At the HSE06-D3(BJ) on r²SCAN+rVV10 geometries level, a bilayer of α-In2Se3-type In2S3 (fourfold side down) on α-In2Se3-type In2S3 (fourfold side up) midway between AcBbA BcCaB and AcBbA CaAbC stacking (under -2% biaxial strain, stacking listed bottom to top, anions in uppercase) (remark: not checked against measurements; a layer's own planes slip at some shifts, so it may keep its form only by symmetry; sensitive to the layer spacing, which this method didn't relax) shows a total energy with respect to the AcBbA BcCaB configuration of 24.78 meV per unit cell.